HfRh2Ga (space group #139), neutral missing Rh atom (VRh), calculated in a cell of 32 atoms
functional: DFT-PBEsol
near-Fermi-level density of states (DOS, window half-width ≈ 0.4 eV): 0.359 states/eV per atom

Ta3Mo (space group #129)
functional: DFT (LDA)
near-Fermi-level density of states (DOS, window half-width ≈ 0.2 eV): 1.083 states/eV per atom

Mn3TeO8 (space group #12)
functional: PBEsol+DMFT
remark: not the ground state
largest lasting magnetic moment of any d shell in the paramagnetic regime: 3.828 μ_B
maximum instantaneous local moment of a d shell: 3.921 μ_B

VWSn (space group #139), (101) slab, 12.5 Å thin film
functional: DFT-PBEsol
WF: 4.02 eV